Computed values

compound; symmetry; case; method; remark; result
monoclinic HfO2; P21/c; Sn_Hf-C_O complex, charge -1, spin 1/2, on the O site with 4 Hf at a mean 2.20 Å, about C1 symmetry, nucleus: Hf with 6 O at 2.05 to 2.28 Å and 1 C at 2.31 Å, 2.31 Å from the atom with the most spin; r2SCAN on HSE06 geometries; this charge is never the stable one; local spin population from Voronoi analysis 0.071 electrons
4H-SiC; P63mc; F_i-Be_Si complex, 4H polytype, charge 0, spin 1/2, on the hexagonal site of Si, about Cs symmetry, nucleus: C with 4 Si at 1.88 to 1.89 Å, 2.87 Å from the atom with the most spin, mean of 2 alike; r2SCAN on HSE06 geometries; -; local spin population from Voronoi analysis 0.037 electrons
diamond cubic Si; Fd-3m; Au on Si's site next to In on Si's site, charge +1, spin 1/2, about Cs symmetry, nucleus: Au with 3 Si at 2.40 to 2.43 Å and 1 In at 2.73 Å, part of the defect, 2.4 Å from the atom with the most spin; DFT-HSE06; -; "local spin population from Voronoi analysis 0.140 electrons; site-projected net spin of s character (PAW sphere) -0.003 electrons; net p-electron spin within the atom's projector augmented-wave sphere 0.079 electrons; atomic d spin population ρd (PAW sphere) 0.019 electrons"
HfZrO4; Pc; Ag on Hf's site, polar orthorhombic phase, Hf and Zr in alternate (001) planes, charge +1, spin 1, about C1 symmetry, nucleus: Ag with 5 O at 1.98 to 2.52 Å, part of the defect, 2.52 Å from the atom with the most spin; DFT-HSE06; a lower, rearranged state exists; "local spin population from Voronoi analysis 0.065 electrons; site-projected net spin of s character (PAW sphere) -0.002 electrons; net p-electron spin within the atom's projector augmented-wave sphere -0.001 electrons; atomic d spin population ρd (PAW sphere) 0.069 electrons; f component of the site's PAW-sphere spin magnetisation 0.001 electrons"